According to r2SCAN+rVV10, AuPt₂Sn (#123) has a density of states within about 0.2 eV of the Fermi level of 0.438 states/eV per atom and a mean Fermi velocity of 5.935 10⁵ m/s. According to BEEF-vdW, TaSiGe (P3212) has a density of states within about 0.2 eV of the Fermi level of 0.360 states/eV per atom.